* GaAs (gallium arsenide), Ga on the As site paired with a Si dopant on an As site, charge 0, spin 1/2, about C1 symmetry, nucleus: Si with 4 Ga at 2.36 to 2.45 Å, part of the defect, 4.09 Å from the atom with the most spin: HSE06 hybrid DFT (remark: sensitive to the k-mesh; the isotropic part lacks core polarization) weakest principal silicon-29 hyperfine coupling 0.76 MHz, intermediate-magnitude principal value of the ²⁹Si hyperfine tensor 1.28 MHz, ²⁹Si principal hyperfine coupling constant of largest magnitude -2.72 MHz
* the aqueous cleavage of the Si-N bond of Si(CH2SiH3)(OH)2-NHSiH3 (a cluster model of SiCN) by two HF, 3 further explicit waters, etchant at 1 mol/L, its parts already together, associative path: ωB97M-V/SMD//B3LYP-D4 (remark: this method missed its lab check; ωB97M-V's Si-N barriers are far below those from measured etch rates) gas-phase electronic component of the free-energy barrier at 25 °C -2.6 kJ mol⁻¹, implicit-solvent correction to the activation free energy at 25 °C -23.9 kJ mol⁻¹, vibrational zero-point term in the activation Gibbs energy at T = 25 °C 12.1 kJ mol⁻¹, thermal contribution to the activation enthalpy (excluding zero-point energy) at 25 °C -0.1 kJ mol⁻¹, entropic component of the activation free energy (−TΔS, 25 °C) 55.0 kJ mol⁻¹
* wurtzite GaN co-doped with Zn (16.7% of cation sites) and Zr (16.7% of cation sites), (0001) layer under equibiaxial strain of 0%, one Ga32Zn8Zr8N48 special quasi-random cell, domain-wall-free polarity inversion through the h-BN-like layered structure: r2SCAN+rVV10 mean displacement of the anion sublattice relative to the cation sublattice 1.224 Å, effective anion charge averaged over the switching path -2.98 e
* clean Si0.5Ge0.5(001)-2×1 slab, gain peak (mostly the Si-H stretch of SiH2 bonded to C and Si) in the infrared difference spectrum (after less before, reacting groups only, field normal to the surface, 20 cm-1 line width) of the step SiH3CH3(g) → SiH2CH3* + H* (at the two atoms of one dimer (bare Si and bare Si)), 2.5 nm² per periodic cell: r2SCAN+rVV10 (remark: not checked against measurements; the product may have lower forms) IR intensity gain per cell, expressed as a single line of equal peak height 18 km/mol
* grain boundary diffusion of N along the Σ3(111)[1-10] symmetric tilt boundary of fcc Ir: GGA-PBEsol (remark: the same calculation in r2SCAN missed its lab check) activation energy for diffusion along [1-10] (including any defect formation energy) 1.90 eV, activation energy for diffusion along [11-2] (including any defect formation energy) 1.90 eV, activation energy in the easiest direction minus the bulk value -0.20 eV, Qgb,min − Q_bulk + E_seg -0.29 eV
* reaction Rh(cod)(Cp)* → Rh(cyclo[CCH2CH2CHCHCH2CH2CH])(Cp)* + H* on Rh(211) precovered with 7.9 O per nm², 1.78 nm² cell, cod: 1,5-cyclooctadiene: harmonic transition-state theory on RPBE//rev-vdW-DF2 (remark: the barrier may be too high, as the path starts above the reactants' lowest state; the layer rearranges into a higher form than its reference, and a lower one may exist; may be too fast, as any rise to the separated fragments isn't counted) log10 of the probability of reaction per impinging gas molecule at 300 °C, provided the layer does not block it -33.0
* AlN (aluminum nitride), Ga dopant on an Al site paired with a N interstitial, charge +1, spin 1, about Cs symmetry, nucleus: N with 1 N at 1.27 Å and 2 Al at 1.88 Å, part of the defect, 1.27 Å from the atom with the most spin: PBEsol on HSE06 geometries isotropic ¹⁴N hfcc 4.60 MHz, nitrogen-14 anisotropic hyperfine parameter (A∥ − a)/2 10.1 MHz, CQ(¹⁴N) -1.04 MHz, integrated spin magnetization in the atom's Voronoi volume 0.726 electrons
* GaN (gallium nitride), Cd dopant on a Ga site paired with a Ga interstitial, charge +1, spin 1/2, about Cs symmetry, nucleus: N with 4 Ga at 1.94 to 1.97 Å, 2.79 Å from the atom with the most spin: HSE06 hybrid DFT (remark: this charge is never the stable one) isotropic ¹⁴N hfcc 29.0 MHz, nitrogen-14 anisotropic hyperfine parameter (A∥ − a)/2 3.01 MHz, CQ(¹⁴N) 0.63 MHz, asymmetry parameter η 0.56, integrated spin magnetization in the atom's Voronoi volume 0.065 electrons, local s-channel spin population (PAW-sphere projection) 0.010 electrons
* AlAs (F-43m) with Ge on 3.12% of the As sites (6.8×10²⁰ cm⁻³), periodic array of neutral dopants, at the undoped r2SCAN lattice, no spin-orbit coupling: HSE06 on r2SCAN geometries (remark: not checked against measurements) hole Fermi energy Ev − EF of the undoped host at equal hole density in the rigid-band approximation 0.150 eV, density of states at the Fermi energy for a rigid-band model of the pristine host with equal hole density 6.7e+21 per eV per cm³
* aqueous Zr-O scission with HF2⁻ as the etching species (Zr(OH)F2-OZr(OH)3 cluster for ZrO2), +3 explicit H₂O, c(etchant) = 1 mol/L, metal first coordinates the entering group, alternative to the most favorable path found: r2SCAN-D4/SMD//B3LYP-D4 (remark: this method missed its lab check; the metal has fewer neighbors than in many solids, so may react far more easily than its film; the metal may hold too few waters; ωB97M-V's barriers on metals are below measured ones; forms with a further bridge, which can be much lower, were left out) activation free energy at 25 °C (largest rise from the reactants or any earlier minimum) 42.3 kJ mol⁻¹
* gas-phase dissociative electron attachment e⁻ + VCl3(SMe) → VCl2(SMe) + Cl⁻: CCSD(T)//ωB97X-D3(BJ) (remark: not checked against measurements; some of this molecule's thresholds have a large triples correction) thermochemical threshold at 0 K 0.06 eV
* one W atom on free-standing monolayer 1H-MoS2 with two neighbouring empty S columns: r2SCAN+rVV10 (remark: not checked against measurements; leaving the opening costs more; at its deepest site the atom has taken the place of one Mo, which it pushed off) penetration barrier through the sheet from the most stable site 2.09 eV
* Si2CN4 (Aea2, No. 41), Y dopant on a C site: r2SCAN with HSE06 band edges (remark: less sure for a partly filled d or f shell; the host's gap may be too narrow; this method missed its lab check) (0/−) thermodynamic transition level above the valence band edge 2.74 eV, (0/−) thermodynamic transition level below the conduction band edge 3.04 eV
* amorphous In-Ga-Zn-O (In:Ga:Zn = 2:1:3), Zn atom (bonded to 4 O; 3.12 Å from the defect) at an O vacancy holding one H (charge -1; as H on metal; the missing O was bonded to 3 In and 1 Zn; nearest metals In at 2.0 Å, In at 2.1 Å, Zn at 2.4 Å, Zn at 3.2 Å and Zn at 3.2 Å): LAK on r2SCAN geometries (remark: such values missed their lab check; a learned potential made the glass; it may ionize in a larger cell; metals trap two of the electrons, and in HSE06 such forms are almost never as stable as charge +1; includes a lasting rearrangement of the glass) C_Q (e²qQ/h) of ⁶⁷Zn 13.4 MHz
* hydroxylated monoclinic HfO2(-111), with 2.3 terminal OH and 2.3 bridging OH per nm², band of the O-H stretch of hydrogen-bonded OH bonded to two Hf (one mode per cell) at the reacting site before the step O-H* + GaEt3 → O-GaEt2* + C2H6, 1.3 nm² cell: r2SCAN+rVV10 (remark: such values missed their lab check in r2SCAN+rVV10) vibrational frequency in the harmonic approximation 3112 cm⁻¹, harmonic wavenumber ν̃ of the deuterated analogue (D instead of H) 2270 cm⁻¹
* adsorbate-free W(110), one impact of a neutral 25 eV O atom, 0 K slab, normal-incidence trajectory whose line lies 0.87 Å from one W at the top and 0.84 Å from another W 2.1 Å under the top: RPBE molecular dynamics (remark: not checked against measurements; one trajectory, not a mean) final number of broken substrate bonds 0.00
* monoclinic P21/c Hf0.5Zr0.5O2 with 18.8% cation-site Tm doping and 4.69% of O sites vacant for charge compensation, zero pressure, one Hf13Zr13Tm6O61 SQS: HSE06 on r2SCAN+rVV10 geometries (remark: not checked against measurements; the polar phase is strongly distorted; 4f levels left out) shift of the highest occupied level from its position in the polar Pca2_1 phase, using anion alignment -0.03 eV, CBM relative to the polar Pca21 phase's CBM, anion-aligned 0.23 eV
* a 3-atom Ag cluster on bare RuAl(110), lowest form found, unreacted with the surface: RPBE (remark: the same calculation in r2SCAN+rVV10 missed its lab check) Eb/n relative to isolated adatoms (positive = attractive) 0.08 eV, dissociation energy for loss of one atom as an isolated adatom 0.08 eV, excess energy per atom relative to the bulk metal -0.06 eV, cluster binding energy per atom with respect to atoms in vacuum (> 0 if bound) 2.08 eV
* Zr diffusion along the Σ5 (210)[001] symmetric tilt grain boundary in fcc Cu: RPBE (remark: the same calculation in r2SCAN missed its lab check) relative energy of substitutional Zr, referenced to the most stable Zr state there 0.26 eV, energy of substitutional Zr paired with an Cu-site vacancy, relative to the lowest-energy Zr state there 0.00 eV, Zr interstitial(cy) energy relative to the Zr ground-state configuration there 0.35 eV
* amorphous indium zinc oxide with an atomic In:Zn ratio of 1:5, O atom (bonded to 3 Zn; 3.44 Å from the defect) at interstitial H (charge +1; as a hydroxyl; nearest metals Zn at 2.4 Å, Zn at 2.5 Å, Zn at 2.5 Å, Zn at 2.6 Å and In at 2.7 Å): r2SCAN meta-GGA (remark: not checked against measurements; a learned potential made the glass; without the cell's charged background, about 0.2 eV higher per unit of positive charge; with the core hole its sign may differ) initial-state O 1s binding energy relative to the average for oxygen in the defect-free film -0.65 eV, ΔEB(O 1s, initial state) with respect to the same site in the defect-free cell -0.16 eV
* aqueous H2SO5 oxidation of the Si-C bond in a Si(OH)2F-CH3 cluster representing low-k SiCOH, 3 additional explicit water molecules, 1 M preassociated etchant, stepwise oxidation: ωB97M-V/SMD//B3LYP-D4 (remark: this method missed its lab check) ΔEel(separated reactants → reactant complex) -40.9 kJ mol⁻¹, ΔE_elec of TS1 (Si–O formation, 2 H transfers) vs. separated reactants 16.2 kJ mol⁻¹, electronic energy of the intermediate (IM, adduct) relative to the separated-reactant asymptote 4.5 kJ mol⁻¹, E_elec(PC) rel. to isolated reactants -387.7 kJ mol⁻¹
* reaction TaF5(g) + 13/4 SiH2Cl2(g) → TaSi2(s) + 5/4 SiF4(g) + 13/2 HCl(g), per TaF5 consumed: CCSD(T) with measured sublimation enthalpies and rev-vdW-DF2's formation energy of the solid ΔH_rxn(298 K) 1.40 eV
* MgAl2O4 spinel (Fd-3m), Si on Al's site: HSE06 hybrid DFT (remark: this charge state isn't settled) closest silicon–oxygen distance, charge state +1 1.81 Å, magnitude of the Si displacement from its lattice site for defect charge +1 0.00 Å, closest silicon–oxygen distance, charge state -1 1.83 Å, magnitude of the Si displacement from its lattice site for defect charge -1 0.04 Å
* tetragonal TiSrO3 (I4/mcm, No. 140), Rh dopant on a Ti site, total magnetic moment 2 μB for q = +1 and 1 μB for q = 0: HISS (remark: depends on the cell's size; may include a distortion of the host itself; such values missed their lab check) luminescence band width at 0 K for capture of an electron by the defect with charge +1 0.58 eV
* a-InGaZnO4 obtained at a quenching rate of 3 K ps⁻¹, O atom (bonded to 1 In, 1 Ga and 2 Zn; 3.75 Å from the defect) at interstitial H (charge -1; as H on metal; nearest metals In at 1.8 Å, Zn at 2.5 Å, Ga at 2.9 Å, In at 3.1 Å and Ga at 3.1 Å): HSE06 on r2SCAN geometries (remark: such values missed their lab check; a learned potential made the glass; usually not the lowest form at this charge; includes a lasting rearrangement of the glass; the sign means little, as η is near 1) ¹⁷O quadrupole coupling C_Q (eQV_zz/h) -3.35 MHz
* the aqueous cleavage of the Ge-Si bond of GeH(OH)2-SiH3 (a cluster model of SiGe) by water (helped by H3PO4), 3 further explicit waters, etchant at 1 mol/L, direct path with no adduct: r2SCAN-D4/SMD//B3LYP-D4 (remark: this method missed its lab check) ΔGRC relative to isolated reactants (T = 25 °C) 2.7 kJ mol⁻¹, free energy of TS1 with respect to the isolated reactants at 25 °C (Ge–O bond forming, Ge–Si bond breaking, hydrogen transfer) 151.4 kJ mol⁻¹, relative Gibbs energy ΔG of the intermediate (bond cleaved, incoming group bound to the central atom, 25 °C, separated reactants as zero) 134.2 kJ mol⁻¹, free energy of the second transition state (2 hydrogen transfers) with respect to the isolated reactants at 25 °C 143.5 kJ mol⁻¹, Gibbs energy ΔG of the post-reactive complex relative to the reactants at infinite separation (25 °C) -17.1 kJ mol⁻¹
* bare Pnma-NiSi(010) (shortest cell edge along b), N atom (bonded to 2 C and Si, and to Si of the surface) of intact adsorbed SiH3(NEt2), adsorbed at an areal density of 0.89/nm²: r2SCAN on r2SCAN+rVV10 geometries (remark: the thin slab distorts; the surface is metastable, as it has a lower form) Bader effective charge of nitrogen in the ground state -1.61 e, Bader atomic charge q(N) in the core-hole final state, hole charge counted -1.38 e, adsorbate Bader electron gain in the core-hole state (overstates charge transfer) 0.54
* a 4-layer stack of GaSe in AbbA BccB CaaC AccA stacking, sites lettered from the bottom, anions in capitals: optB86b-vdW (remark: not checked against measurements; sensitive to the choice of valence shells) layer-layer binding energy per vdW interface 18.68 meV Å⁻²
* InP (indium phosphide) (F-43m, No. 216), substitutional C on the In site at the P-core 90° Shockley partial, Burgers vector 1/6⟨112⟩, line along ⟨110⟩, glide plane (111), core structure: glide set, with the double-period reconstruction, one defect per 16.7 Å of line: r2SCAN meta-GGA shortest interatomic distance to C at the core in charge state 0 1.83 Å, Loewdin partial charge of the carbon atom at the dislocation core, for overall defect charge 0 -0.53 e, Hirshfeld moment on the C atom at the dislocation core (q = 0) 0.38 μB, distance from the dislocation core center to the most stable site, q = 0 2.5 Å, excess Voronoi cell volume in the defect-free core at its preferred segregation site (charge state 0) -0.1 %
* CH3CH2I* → CH3CHI* + H* on ethylbenzene-precovered Mo(110) (1.7 molecules/nm²), 1.75 nm² cell, PhEt: ethylbenzene: r2SCAN+rVV10//rev-vdW-DF2 (remark: not checked against measurements; an adsorbed state may be short-lived; the search may have missed a lower arrangement of the layer) reaction energy E_rxn, non-interacting separate adsorbates 1.78 eV
* GeO2 with an amorphous structure, one He atom, at rest in the deepest energy well of a single cell, centered 3.1 Å from the closest atom of the undisturbed matrix, with a closest contact of 3.09 Å between He and O: r2SCAN+rVV10 (remark: a learned potential made the glass) ω_harm of the guest (highest mode, fixed host) 90 cm⁻¹, 2nd highest harmonic normal-mode frequency of the gas species with the glass network fixed 60 cm⁻¹
* aqueous cleavage of the Si-N bond of Si(OSi(OH)3)(OH)2-NHSiH3 (a cluster model of nitride with silica on it) by HO2⁻ (keeping its O-O bond), 3 extra explicit H2O, [etchant] = 1 M, associative pathway: ωB97M-V/SMD//B3LYP-D4 (remark: this method missed its lab check; ωB97M-V's Si-N barriers are far below those from measured etch rates) gas-phase electronic component of the free-energy barrier at 25 °C 51.4 kJ mol⁻¹, implicit-solvent correction to the activation free energy at 25 °C -1.7 kJ mol⁻¹, vibrational zero-point term in the activation Gibbs energy at T = 25 °C -10.7 kJ mol⁻¹, thermal contribution to the activation enthalpy (excluding zero-point energy) at 25 °C -1.0 kJ mol⁻¹, entropic component of the activation free energy (−TΔS, 25 °C) 3.4 kJ mol⁻¹